Computed values

epsilon-FeSi [#198] by r²SCAN+rVV10 (remark: the magnetic order is undecided) → largest atom-resolved magnetic moment 1.48 μ_B, saturation magnetization 0.00 T, absolute spin polarisation at the Fermi level 0.00 %, energy of the lowest non-ferromagnetic order relative to the ferromagnetic state 0.0 meV per magnetic atom [observed: FeSi (phase not stated): saturation moment per atom 0.1 μB (5 K, disordered alloy, per Fe atom, magnetisation measurements)]
BiPtTe [P213], (100) surface by r²SCAN → work function φ 4.41 eV
Mg₂Ni₃Si Laves phase(0001) surface, slab: large by RPBE → E_ads(S) from RPBE -2.13 eV
Hf6CN2 [P-31m], dilute Y solute by r²SCAN → Y solution energy E_sol 0.89 eV, solution energy of Y at the solubility limit 0.94 eV, V(cell with one Y solute) − V(pristine cell) 5.6 Å3
RbTb2Ag3Te5 [Cmcm], (010) surface by r²SCAN+rVV10 → surface energy per unit area 0.41 J m⁻²
Ba8Sr23VO32 [P4/mmm] by r²SCAN (remark: the magnetic order is undecided) → largest atom-resolved magnetic moment 2.38 μ_B, saturation magnetization 0.03 T, energy of the lowest non-ferromagnetic order relative to the ferromagnetic state 0.0 meV per magnetic atom
Al₂GeO₅ [#63] by HSE → average volume per atom 9.8 Å^3/atom
KB6 [Pm-3m] by r²SCAN → modulus of rigidity 113 GPa, modulus of elasticity in tension 266 GPa